Simulation summary

We ran DFT-HSE06 on MgHg3Se4 (P-43m) and found that its computed bandgap is 0.75 eV.
We ran DFT-r2SCAN on AlCuIn4Te8 (P-42m) (remark: without LO-TO splitting) and found that its top zone-centre optical mode is 311 cm⁻¹.
We ran mBEEF on Ge2Mo3SiTi3 (P-62m) ([0001] axis strained uniaxially by +2%) and found that its mean atomic volume is 15.3 A^3/atom.
We ran DFT-r2SCAN on ordered In0.2Al0.8As0.2Sb0.8 (R3m) ([11-20] axis strained uniaxially by -0.75%) (remark: without LO-TO splitting) and found that its top zone-centre optical mode is 355 cm⁻¹.